[PET-OMat-S (machine-learned potential)] Sc3RhAu2 (P4/mmm, no. 123): shear modulus (Hill average) = 39.99 GPa, Young's modulus (Hill average) = 107.4 GPa, elastic constant C11 = 151.5 GPa, elastic constant C12 = 98.70 GPa, elastic constant C13 = 93.55 GPa, elastic constant C33 = 151.6 GPa
[PET-MAD-S 1.6 (machine-learned potential)] Mg3Zn2CdSe3Te3 (Cm, no. 8): shear modulus (Hill average) = 18.31 GPa, Young's modulus (Hill average) = 48.49 GPa, highest zone-centre vibration of the computed cell = 272.1 cm⁻¹, energy of mixing from MgCdSeTe and MgZnSeTe in the R3m structure = -2.000 meV/atom, Poisson's ratio (Hill average) = 0.324, longitudinal speed of sound in a polycrystal = 3.944 km/s
[PET-OMat-S+D3(BJ) (machine-learned potential)] Cs2HfBr2Cl3I (Fmm2, no. 42): shear modulus (Hill average) = 5.82 GPa, Young's modulus (Hill average) = 14.90 GPa, highest zone-centre vibration of the computed cell = 297.1 cm⁻¹, energy of mixing from Cs2HfBr5I and Cs2HfCl5I in the I4mm structure = 2.576 meV/atom, Poisson's ratio (Hill average) = 0.280, longitudinal speed of sound in a polycrystal = 2.094 km/s
[SevenNet-l3i5 (machine-learned potential)] V2Fe3NiZn6 (I4mm, no. 107): shear modulus (Hill average) = 44.70 GPa, Young's modulus (Hill average) = 121.7 GPa, highest zone-centre vibration of the computed cell = 277.9 cm⁻¹, energy of mixing from VNi2Zn3 and VFe2Zn3 in the P4/mmm structure = 27.58 meV/atom, Poisson's ratio (Hill average) = 0.362, longitudinal speed of sound in a polycrystal = 5.172 km/s
[MACE-MPA-0 (machine-learned potential)] Zr3RhNi2Ga3 (P-62m, no. 189): shear modulus (Hill average) = 53.12 GPa, Young's modulus (Hill average) = 142.3 GPa, elastic constant C11 = 244.5 GPa, elastic constant C12 = 109.4 GPa, elastic constant C13 = 133.6 GPa, elastic constant C33 = 143.1 GPa
[PET-OMAD-S+D3(BJ) (machine-learned potential)] AlB2P2As (I-4m2, no. 119): shear modulus (Hill average) = 72.05 GPa, Young's modulus (Hill average) = 181.5 GPa, elastic constant C11 = 226.7 GPa, elastic constant C12 = 48.40 GPa, elastic constant C13 = 87.25 GPa, elastic constant C33 = 240.6 GPa
[PET-MAD-S 1.6 (machine-learned potential)] HfZr2TiN4 (C2/m, no. 12): shear modulus (Hill average) = 134.2 GPa, Young's modulus (Hill average) = 333.6 GPa, Poisson's ratio (Hill average) = 0.243, longitudinal speed of sound in a polycrystal = 6.840 km/s, transverse speed of sound in a polycrystal = 3.984 km/s, elastic Debye temperature = 584.4 K
[SevenNet-0 (machine-learned potential)] LaPbO (P4/nmm): shear modulus (Hill average) = 15.09 GPa, Young's modulus (Hill average) = 41.19 GPa, elastic constant C11 = 87.02 GPa, elastic constant C12 = 48.49 GPa, elastic constant C13 = 36.74 GPa, elastic constant C33 = 57.35 GPa